First-principles data

r²SCAN+rVV10 run on fluorinated bixbyite In2O3(111), with 3.4 F per nm², ligand transfer F* + HCOOH → HCOO* + HF, which hands HCOO to a top In atom (originally bonded to 3 O and 3 F), 1.78 nm² cell (remark: the ligand ends on another atom) finished: O-In distance in the product between the atoms that were meant to bond = 4.71 Å